{"compound": "UReO6", "space_group": "P4/mmm", "method": "HSE06", "theoretical E_gap [eV]": 0.00}